Calculated properties

RPBE on rescaled rev-vdW-DF2 geometries gives a single Ag-for-Ni substitution 1.4 Å under the terminating Al plane of NiAl(100) (remark: the same calculation in rev-vdW-DF2 missed its lab check on pure metals; metastable, as a structure with a displaced host atom lies lower; reference state: run without spin, though it may be magnetic) a segregation energy (from the like site 4.3 Å deep, negative if this site is favored) of -0.16 eV.

PBEsol on r2SCAN geometries predicts that V substituting for Ti at the I2 intrinsic stacking fault on (0001) in titanium (P63/mmc) (remark: not checked against measurements; this method finds another magnetic state) has a segregation energy (on the site nearest the fault plane, negative if bound) of -0.089 eV.

RPBE on r2SCAN geometries predicts that tungsten on a zirconium site at a coherent twin boundary on (111) passing through the cation plane in zirconium nitride (Fm-3m) (remark: not checked against measurements; the reference site may not be converged) has a segregation energy (on the site nearest the fault plane, negative if bound) of -0.027 eV and a segregation energy (on the site near the fault that is lowest in r2SCAN, but not in this method, negative if bound) of -0.009 eV.

BEEF-vdW on rescaled rev-vdW-DF2 geometries predicts that scandium substituting for a single nickel atom 0.7 Å beneath the nickel-terminated (100) surface of delta-Ni2Si (off-site relaxation of Sc, indices for a cell with b < a < c) (remark: the same calculation in rev-vdW-DF2 missed its lab check on pure metals; run without spin, though it may be magnetic; reference state: a whole plane shifted sideways, so it may depend on the slab's size) has a segregation energy (from the like site 3.8 Å deep, negative if this site is favored) of -0.93 eV.

PBEsol on r2SCAN geometries gives substitutional Re solute on the Ag site at a coherent (111) twin boundary in silver (Fm-3m) (remark: not checked against measurements; this method finds another magnetic state) a segregation energy (on the site nearest the fault plane, negative if bound) of 0.084 eV and a segregation energy (on the lowest site near the fault, negative if bound) of 0.035 eV.

PBEsol on r2SCAN geometries gives niobium on a hafnium site at a coherent twin boundary on (111) passing through the cation plane in hafnium nitride (Fm-3m) (remark: not checked against measurements; the reference site may not be converged) a segregation energy (on the site nearest the fault plane, negative if bound) of -0.022 eV.

r2SCAN predicts that substitutional Te solute on the Ru site at a coherent (10-11) twin boundary in ruthenium (P63/mmc) (remark: not checked against measurements) has a segregation energy (on the tighter site in the fault plane, negative if bound) of -0.474 eV.

PBEsol on r2SCAN geometries predicts that La_Os at the (0001) I2 stacking fault in osmium (P63/mmc) (remark: not checked against measurements) has a segregation energy (on the site nearest the fault plane, negative if bound) of -1.467 eV.

r2SCAN (VASP) predicts that Mn_In at the (111) intrinsic stacking fault in indium arsenide (F-43m) (charge state -1) (remark: not checked against measurements; uncertain by about 0.005 eV from the potential step across the fault) has a segregation energy (on the site nearest the fault plane, negative if bound, from the side of the polar fault on which the guest's energy is lower) of 0.019 eV and a segregation energy (on the lowest site near the fault, negative if bound, from the side of the polar fault on which the guest's energy is lower) of -0.001 eV.

RPBE on rescaled rev-vdW-DF2 geometries predicts that In in place of one Si atom in the top plane of the Si/Ti-terminated Ti5Si3(0001) surface (In relaxes off the site) (remark: the same calculation in rev-vdW-DF2 missed its lab check on pure metals; reference state: run without spin, though it may be magnetic) has a segregation energy (from the like site 5.1 Å deep, negative if this site is favored) of -1.17 eV.

PBEsol on r2SCAN geometries gives Co on Zr's site at the I2 stacking fault on (0001) in Zr (P63/mmc) (remark: not checked against measurements; a lower structure may be missing) a segregation energy (on the site nearest the fault plane, negative if bound) of 0.117 eV and a segregation energy (on the lowest site near the fault, negative if bound) of -0.134 eV.

HSE06 on r2SCAN geometries (VASP) predicts that substitutional Y solute on the B site at a coherent (111) twin boundary in boron phosphide (F-43m) (rotation twin, q = 0) (remark: not checked against measurements; a lower structure may be missing) has a segregation energy (on the site nearest the fault plane, negative if bound) of 0.068 eV and a segregation energy (on the lowest site near the fault, negative if bound) of -0.321 eV.

rev-vdW-DF2 gives Al-terminated θ-CuAl2(001) with one Cu atom 1.0 Å below the surface replaced by Sc (Sc does not stay on-site when relaxed) (remark: this method missed its lab check on pure metals; a whole plane shifted sideways, so it may depend on the slab's size; reference state: in this small cell a structure with slid planes lies lower) a segregation energy (from the like site 3.5 Å deep, negative if this site is favored) of -1.05 eV.

BEEF-vdW on rescaled rev-vdW-DF2 geometries gives Co/Si-terminated CoSi(100) with one Si atom 0.6 Å below the surface replaced by Zr (remark: the same calculation in rev-vdW-DF2 missed its lab check on pure metals) a segregation energy (from the like site 4.4 Å deep, negative if this site is favored) of -1.08 eV.

r2SCAN predicts that substitutional O solute on the C site at a coherent (111) twin boundary in carbon (Fd-3m) (charge state 0) (remark: not checked against measurements) has a segregation energy (on the site nearest the fault plane, negative if bound) of -0.066 eV, a segregation energy (on the lowest site near the fault, negative if bound) of -0.229 eV and a change in the fault energy per 1% of sites (estimated for a dilute random solution) of -6.7 mJ/m².